DFT results

- Ir(111), with a quarter layer of O in fcc hollows (2×2), Cl atom (in Cl2P; bonded to P) of reacted PCl3 (split into Cl2P (on Ir and O) and Cl (on Ir)), coverage 0.98 per nm²: r2SCAN+rVV10 (remark: other products may be lower) interatomic distance between bonded Cl and P atoms 2.01 Å, height z (z = 0 at the top heavy atom of the adsorbate-free surface) 2.7 Å